Calculated properties

compound	space group	theory	calculated band-gap energy [eV]
Fe4Ge3As	Pm, No. 6	DFT-r2SCAN	0.0
Y5AuSe4	I4/m, No. 87	DFT-HSE06	0.0
Ni19Ge12	C2, No. 5	DFT-r2SCAN	0.0
PtGeSe	Pca21	DFT-r2SCAN	0.6